compound	symmetry	system	expt.	method	result
TiBr3	-	sheet, -1.5% biaxial strain in its plane	-	DFT-HSE06	largest spin moment on one atom 0.920 μB
La₂NiO₄	Fmmm	(110) in-plane biaxial strain of +2.4%	unstrained La2NiO4 (phase not stated): ordered moment 1.68 μB (for Ni, neutron diffraction)	DFT-PBEsol	largest spin moment on one atom 1.137 μB; energy relative to the unstrained cell 10.02 meV/atom; mean in-plane stress, positive in tension 5.190 GPa
CdCu₃SnSiO₈	R3m	(0001) in-plane biaxial strain of -1%	-	DFT-PBEsol	largest spin moment on one atom 0.600 μB; energy relative to the unstrained cell 1.201 meV/atom; mean in-plane stress, positive in tension -1.778 GPa
Hf₃Fe₄Ge₄	Immm	-	-	DFT-PBE	largest spin moment on one atom 1.530 μB